## rhombohedral magnesium orthotellurate in R3
DFT-HSE06 results
calculated smallest direct gap: 5.15 eV